DFT results

HSE06 gives V7Cr [No. 139] (ε_biax = +3% in the (001) plane) a N(E) within ~0.2 eV of E_F of 0.922 states/eV per atom, an E_strain of 4.426 meV/atom and a mean in-plane normal stress in the tension-positive convention of 2.790 GPa.
HSE06 predicts that Li2GeSe3 [No. 44] (ε_biax = -1% in the (001) plane) has a computed electronic band gap of 1.5 eV.